Simulation summary

Within r2SCAN+U, calcite-type VBO3 is found to have a lowest optical phonon frequency of 249 cm⁻¹.
CaCr3(P2O7)2 (space group P21/c) was studied in r2SCAN+U, where its volumetric mass density equals 3.49 g/cm3 and its E_compound − E_competing phases equals 59 meV per atom.
Within r2SCAN meta-GGA, MnFe2Co3 (space group P4/mmm) is found to have a modulus of elasticity in shear of 126 GPa and a Young's modulus (Y) of 315 GPa.
D03 Cu3Al was studied in r2SCAN meta-GGA, where its mean atomic volume equals 12.1 Å³ per atom.
Nb8Fe intermetallic (space group Fmmm) was studied in r2SCAN meta-GGA, where its volumetric mass density equals 8.62 g/cm3, its E_compound − E_competing phases equals 74 meV per atom, its cohesive energy equals 6.14 eV atom⁻¹ and its total density of states (TDOS) at EF equals 1.00 per eV per atom.
Within r2SCAN+U, Ni37O40 (nickel oxide) (space group I4/mmm) is found to have a bulk modulus K of 199 GPa.
Within r2SCAN meta-GGA, spinel ZnGa2O4 is found to have a mean atomic volume of 10.4 Å³ per atom.
Within r2SCAN meta-GGA, Ba3Ta2O7 (space group I4/mmm) is found to have a volumetric mass density of 8.15 g/cm3, an E_compound − E_competing phases of 43 meV per atom, a cohesive energy of 6.56 eV atom⁻¹ and a total density of states (TDOS) at EF of 0.23 per eV per atom.
Within Boltzmann equation in r2SCAN, with Ag's mass set to 63.5, Ag2ZnSiTe4 (space group I-4) (temperature: 300, mass of: Ag, mass: 63.5) is found to have an average lattice thermal conductivity at 300 K (BTE, r2SCAN) with the atomic mass of one element changed of 1.65 W/(m·K), a lattice thermal conductivity along the most conductive direction at 300 K (BTE, r2SCAN, atomic mass of one element changed) of 1.68 W/(m·K), a r2SCAN BTE phonon thermal conductivity κph in the direction of poorest heat conduction at 300 K, with one element assigned a different mass of 1.59 W/(m·K), a κL,max/κL,min at 300 K (r²SCAN, BTE, mass of one element modified) of 1.06, an isotopically pure average lattice thermal conductivity at 300 K (r2SCAN, BTE, one element's mass changed) of 1.67 W/(m·K) and a r²SCAN BTE mode-averaged phonon linewidth normalized by frequency at 300 K with mass substitution on one element of 3.12 %.
Within r2SCAN meta-GGA, ordered Hf0.75Zr0.25N (space group P63/mmc) is found to have a volumetric mass density of 12.08 g/cm3, a cohesive energy of 7.41 eV atom⁻¹ and a total density of states (TDOS) at EF of 0.21 per eV per atom.
Pd5Ge (palladium germanide) (space group C2/m) was studied in r2SCAN meta-GGA, where its mean atomic volume equals 14.9 Å³ per atom.
Within r2SCAN meta-GGA, Mn2CoAl intermetallic (space group F-43m) is found to have a hyperbolic bandwidth of 0.00 eV, a chroma √(a*² + b*²) of 5, a L* of 77.8, a CIELAB a* of -2, a b* (yellowness/blueness) of 4 and a planar-surface αs of 47 %.